r2SCAN gives AgBBr4 (I-4, #82) a net magnetic moment μ of 0.00 μB/atom.

r²SCAN+rVV10 gives K2BaTe2 (Cmc21) an E_f of -1.53 eV/atom.

r²SCAN+U predicts that Co2Sr2O5 (Pnma, #62) has an E_f of -2.11 eV/atom.

r²SCAN+U gives MoHfO4 (P21/c, #14) an average volume per atom of 11.9 Å3/atom.

HSE06 gives GaAuZr (F-43m, #216) a calculated minimum direct energy gap of 1.01 eV.

r²SCAN+rVV10 gives In2SbSe5 (Pm, #6) (spin-paired calculation) a calculated energy band gap of 0.00 eV.

r2SCAN predicts that Al3MnTi4 (P4/mmm, #123) has an E_f of -0.36 eV/atom.

r²SCAN+rVV10 predicts that Th2PTe (R-3m, #166) has a modulus of elasticity in shear of 34 GPa and a tensile modulus of 91 GPa.